Calculated properties

gaseous TiF3Cl⁻, doublet, anion of: chlorotrifluorotitanium / ωB97X-D3(BJ) / largest F–Ti–F bond angle: 123 degrees